First-principles data

low-density amorphous InGaZnO4 (4.75 g/cm³), O atom (bonded to 2 In and 1 Zn at 1.93 to 2.06 Å), defect-free quenched configuration #4 by r2SCAN with semicore states (remark: such values missed their lab check; a learned potential made the glass) -> quadrupole coupling C_Q of ¹⁷O 5.65 MHz